Ruddlesden-Popper Ba4Hf3O10, (001) film at -2% biaxial strain, space group Cmce | r2SCAN+rVV10 (remark: not checked against measurements) | ΔE$_{strain}$ relative to the unstrained structure: 234.9 meV per formula unit | mean in-plane stress σ$_{∥}$ (tension positive): -7.2 GPa